Within DFT (PBEsol), ZrV2CN2 in Imm2 (on the lattice of ZrNb2CN2) is found to have a theoretical bandgap of 0.00 eV.
Within vdW-DF2, palmierite-type Ba3Nb2O8 is found to have a theoretical bandgap of 4.43 eV.